According to DFT-PBEsol, tetragonal (P42/nmc) HfO$_2$:Mg with Mg at a cation-site fraction of 6.25% and compensating V_O at an O-site fraction of 3.12% (stress-free, one quasi-random Hf30Mg2O62 cell) (remark: the same calculation in r2SCAN+rVV10 missed its lab check; the tetragonal cell is distorted, and is tetragonal only on average) has a ΔE relative to the polar Pca2_1 phase of 11.9 meV per formula unit.